At the r²SCAN, from the Fermi surface level, tetragonal intermetallic Sc₅Rh₄Cd₇ in P4/mmm shows a mean plasma frequency of 4.10 eV.
According to r²SCAN, from the Fermi surface, Nb₂CS MAX phase in P6₃/mmc has a mean plasma frequency of 4.94 eV.
At the r²SCAN+rVV10, from the Fermi surface level, Li9Al4 in C2/m shows a mean plasma frequency of 4.10 eV.
At the PBEsol, from the Fermi surface level, tetragonal calcium palladium hydride Ca₃Pd₂H₇ in I4/mmm shows a mean plasma frequency of 4.01 eV.
According to r²SCAN, from the Fermi surface, orthorhombic intermetallic Ca₂LaPd in Pnma has a mean plasma frequency of 1.75 eV.
According to r²SCAN, from the Fermi surface, orthorhombic intermetallic TiNi₂Cu in Pmmn has a mean plasma frequency of 4.21 eV.
At the r²SCAN+rVV10, from the Fermi surface level, orthorhombic Nb₅B₈Cl₂ in Immm shows a mean plasma frequency of 4.60 eV.
At the r²SCAN, from the Fermi surface level, tetragonal cesium rhodium cadmium arsenide CsRhCd₄As₂ in P4/mmm shows a mean plasma frequency of 2.44 eV.
According to r²SCAN, from the Fermi surface, orthorhombic strontium gallium germanide Sr₄GaGe₃ in Pmm2 has a mean plasma frequency of 2.22 eV.
At the r²SCAN, from the Fermi surface level, YSc2Zr2Si3 in Cmcm shows a mean plasma frequency of 1.99 eV.
According to r²SCAN+rVV10, from the Fermi surface, LaGe in Pnma has a mean plasma frequency of 3.00 eV.
At the r²SCAN+rVV10, from the Fermi surface level, tetragonal intermetallic Ta₃Au₇Cd₆ in P4/mmm shows a mean plasma frequency of 5.33 eV.
According to r²SCAN, from the Fermi surface, hexagonal hafnium indium antimonide Hf₁₀In₃Sb₃ in P-62m has a mean plasma frequency of 2.35 eV.
At the r²SCAN, from the Fermi surface level, rhombohedral scandium boride Sc₃B₄ in R-3m shows a mean plasma frequency of 4.25 eV.
According to r²SCAN+rVV10, from the Fermi surface, trigonal ZnKC₃Sb in P-3m1 has a mean plasma frequency of 3.14 eV.
According to r²SCAN, from the Fermi surface, orthorhombic intermetallic ThPd₂ in Cmcm has a mean plasma frequency of 4.19 eV.
According to r²SCAN, from the Fermi surface, Hf2V2AlC2N in P63/mmc has a mean plasma frequency of 1.29 eV.
According to r²SCAN, from the Fermi surface, cubic yttrium germanide Y₄Ge₃ in I-43d has a mean plasma frequency of 0.63 eV.
According to r²SCAN, from the Fermi surface, TiFeGe in F-43m has a mean plasma frequency of 2.16 eV.
At the r²SCAN, from the Fermi surface level, CoGa3 in P42/mnm shows a mean plasma frequency of 2.53 eV.
According to r²SCAN, from the Fermi surface, Y3Pt2 in R-3 has a mean plasma frequency of 1.82 eV.
According to r²SCAN+rVV10, from the Fermi surface, rhombohedral sodium tin arsenide NaSn₂As₂ in R-3m has a mean plasma frequency of 2.74 eV.
According to r²SCAN, from the Fermi surface, orthorhombic AgSeS in Pmn2₁ has a mean plasma frequency of 4.54 eV.
According to r²SCAN+rVV10, from the Fermi surface, monoclinic Y₃CI₄ in C2/m has a mean plasma frequency of 1.64 eV.
According to r²SCAN, from the Fermi surface, TaSeS in P3m1 has a mean plasma frequency of 4.60 eV.
At the PBE, from the Fermi surface level, tetragonal intermetallic Cs₃In₄Bi₄ in I4/mmm shows a mean plasma frequency of 3.31 eV.
According to r²SCAN+rVV10, from the Fermi surface, orthorhombic intermetallic K₂PdBi in Cmcm has a mean plasma frequency of 2.04 eV.
At the r²SCAN+rVV10, from the Fermi surface level, rhombohedral Ti₂InSi₂N₅ in R-3m shows a mean plasma frequency of 5.32 eV.
At the r²SCAN, from the Fermi surface level, Nb₂CP MAX phase shows a mean plasma frequency of 5.18 eV.
According to r²SCAN+rVV10, from the Fermi surface, K3Ni2P2 in C2/m has a mean plasma frequency of 1.95 eV.
According to r²SCAN, from the Fermi surface, TiCoIrBe in F-43m has a mean plasma frequency of 1.18 eV.
At the r²SCAN+rVV10, from the Fermi surface level, BaSr2Ge2N2 in P21/m shows a mean plasma frequency of 2.15 eV.